First-principles data

otherwise hydrogen-terminated Si(001)-2×1 surface, reaction Ga(C2H5)2* → GaH(C2H5)* + C2H4(g) (β-hydride elimination; the group's β H atom goes to the Ga atom that bore the alkyl) at the two atoms of one dimer (Si-Ga(C2H5)2 and Si-H), simulation box cross-sectional area: 2.36 nm2 by HSE06-D3(BJ)//r2SCAN+rVV10 (remark: its k-points omit Γ, so the gap may be too wide; the saddle covers only part of the step) => calculated gap of the thin slab with its surface states (at the transition state) 2.40 eV